DFT results

Within HSE06@PBE, the orthorhombic magnesium silicon nitride (100) surface (Pna2₁) (5.3 Å thick film) is found to have a CBM depth below vacuum of 2.22 eV.
Within DFT-PBEsol, the ordered WGe₀.₅Si₁.₅ (010) surface (Amm2) (9.2 Å thick film) is found to have a WF of 4.48 eV.
Al2HfMoO8 (Cm) was studied in SCAN, where its conduction-band effective mass equals 2.00 m₀.
Within DFT-PBEsol, MgZn₅O₆ (P31m) is found to have an a-axis length of 5.609 Å, a length of lattice vector c of 5.202 Å, a volumetric mass density of 5.240 g/cc, an average distance from each atom to its closest neighbor of 1.970 Å and a shortest interatomic distance d_min of 1.966 Å.